Calculated properties

When H_i migration in NbSi2 (space group P6_222, hexagonal) (at the highest saddle for diffusion in three dimensions, H next to 3 Si and 1 Nb) is calculated with r2SCAN, the d_min(H-Si) is 1.71 Å, the d_min(H-Nb) is 1.82 Å, the distance from H to the nearest ideal Si lattice site is 1.54 Å and the jump length of H is 1.31 Å.